We ran r²SCAN on SrRhSn₂ (Cmcm, orthorhombic) and found that its heat of formation is -0.7 eV per atom. When Ca₂Ir₉B₆ (R3̄m, rhombohedral) is calculated with GGA-PBE, the heat of formation is -0.4 eV per atom. When Ta₂CN (P4/mmm, tetragonal) is calculated with r²SCAN, the modulus of rigidity is 189 GPa and the Young's modulus (Y) is 481 GPa. We ran r²SCAN on YB₃C (Cmmm, orthorhombic) and found that its B_0 is 161 GPa. When TlCuSe (P4/nmm, tetragonal) is calculated with r2SCAN+rVV10, the modulus of rigidity is 7 GPa and the Young's modulus (Y) is 21 GPa. We ran HSE06+D3 on KPd3O6 (C2/m) and found that its net magnetic moment μ is 0.0 Bohr magnetons per atom. We ran r2SCAN+rVV10 on Be₁₁SiB₂C₄ (P4̄m2, tetragonal) and found that its theoretical energy gap is 0.7 eV. We ran GGA-PBE on KH₄F₅ (I4₁/a, tetragonal) and found that its average volume per atom is 14 Å^3/atom. When Fr2AgTaS4 (C2) is calculated with r2SCAN+rVV10, the heat of formation is -1.2 eV per atom. When V₄O₇(OH) (Pm, monoclinic) is calculated with r²SCAN, the average volume per atom is 9 Å^3/atom. When Nd₃TmO₆ (P3m1, trigonal) is calculated with r²SCAN, the average volume per atom is 15 Å^3/atom. When Li₄CuSeO₆ (C2/m, monoclinic) is calculated with r²SCAN, the net magnetic moment μ is 0.0 Bohr magnetons per atom. When RuIr₂B₂ (R3m, rhombohedral) is calculated with r²SCAN, the heat of formation is -0.2 eV per atom. We ran r2SCAN+rVV10 on Y₂RhAgBi₂ (I4̄2d, tetragonal) and found that its mass density is 8.91 g/cm^3, its E_compound − E_competing phases is 22 meV/atom, its energy of cohesion is 4.58 eV per atom and its D(E_F) is 0.01 per eV per atom. When LiAg2SbS3 (Cc) is calculated with r2SCAN+rVV10, the net magnetic moment μ is 0.0 Bohr magnetons per atom. When Cs2AgNbSe4 (Fddd) is calculated with GGA-PBE, the mass density is 4.33 g/cm^3, the E_compound − E_competing phases is -40 meV/atom and the energy of cohesion is 3.67 eV per atom.